Simulation summary

Hf2ZrC2N [Immm] by r2SCAN → crystallographic density Dx 10.87 g/cm3, E_compound − E_competing phases 4 meV per atom, cohesive energy per atom 7.81 eV/atom, density of states at the Fermi level 0.18 per eV per atom